Relaxed structures from a DFT study of the etch step (*O)2Si(OH)2 + H2O(g) → (*O)Si(OH)3 + *OH (H2O breaking the Si-O back bond) on amorphous SiO2 with 4.1 OH per nm²

They can include metastable forms and reference structures, such as a clean host or a free molecule. Learned potentials proposed many of the starting structures, and made any amorphous part.

A slab (H14O61Si29), relaxed in r2SCAN+rVV10 with the first 34 atoms held:
104
Lattice="12.0481 0 0 -0.1842 12.0409 0 0 0 25" pbc="T T F"
H 6.495 8.504 6
H 1.397 2.37 6.221
H 5.891 4.253 6.189
H 11.44 11.547 6.235
O 0.269 11.591 6.618
O 0.771 2.226 6.933
O 8.161 3.645 7.092
H 10.633 4.226 7.212
Si 6.606 3.958 7.436
Si 6.571 8.685 7.449
Si 0.771 0.764 7.654
O 7.192 10.182 7.744
H 2.94 4.14 7.884
Si 9.444 3.98 8.027
O 5.941 2.668 8.148
O 7.549 7.546 8.092
O 5.076 8.57 8.086
O 2.237 0.405 8.21
O 6.488 5.182 8.481
O 9.145 0.083 8.704
O 11.695 0.874 8.784
O 9.067 5.368 8.81
O 3.884 10.753 8.875
O 9.703 2.679 8.951
Si 7.654 6.183 8.968
Si 7.948 10.878 9.001
Si 3.326 0.06 9.347
Si 10.2 1.178 9.301
Si 4.285 9.267 9.312
O 8.806 9.659 9.647
O 2.968 8.441 9.835
O 6.863 11.426 10.101
O 5.329 9.28 10.562
O 2.308 11.819 10.685
Si 3.013 4.304 9.334
O 3.006 5.897 9.482
O 4.471 1.165 9.66
Si 5.36 2.517 9.664
O 4.386 3.752 9.986
O 1.809 3.6 10.161
O 7.266 6.502 10.483
Si 2.833 7.03 10.591
O 6.534 2.626 10.795
O 10.347 1.111 10.901
Si 9.176 9.466 11.226
O 1.384 6.798 11.291
O 11.721 3.301 11.528
O 10.658 9.987 11.525
O 4.113 7.049 11.6
Si 1.29 3.328 11.674
O 8.983 7.949 11.739
Si 7.105 11.513 11.707
O 9.045 3.223 11.772
Si 10.459 2.38 11.907
Si 7.643 7.058 11.94
Si 4.977 8.398 11.929
O 8 0.879 12.014
Si 7.613 2.44 11.989
Si 1.995 0.288 12.136
O 8.141 10.349 12.105
O 1.93 1.923 12.215
O 0.313 11.796 12.347
O 6.401 7.915 12.547
H 8.564 5.141 12.637
O 1.655 4.591 12.653
O 5.871 11.426 12.748
Si 1.137 6.14 12.767
Si 11.419 10.586 12.82
O 7.908 5.795 12.92
O 4.04 9.289 12.888
O 2.745 11.622 13.258
O 10.72 1.857 13.397
O 11.67 6.177 13.378
O 0.241 9.35 13.381
O 7.153 2.806 13.493
O 1.943 7.19 13.721
O 10.355 11.248 13.874
Si 3.387 10.306 13.971
Si 1.17 8.474 14.391
Si 5.949 11.399 14.406
Si 10.321 0.717 14.476
H 8.014 10.536 14.5
H 7.513 5.599 14.6
O 8.769 0.998 14.817
Si 7.438 1.949 14.877
Si 11.226 6.565 14.922
O 2.312 9.502 14.887
O 7.141 10.393 14.885
O 4.566 10.79 14.95
O 6.25 0.852 14.986
O 9.695 7.08 14.975
O 0.147 7.791 15.444
O 7.575 5.625 15.575
O 11.285 0.793 15.766
O 11.422 5.226 15.813
H 7.459 8.861 15.908
H 7.476 3.907 16.007
O 7.499 2.937 16.124
Si 8.538 6.827 16.114
H 11.347 1.621 16.247
O 7.786 8.183 16.519
H 10.968 5.254 16.665
O 9.259 6.244 17.463
H 9.214 6.802 18.241
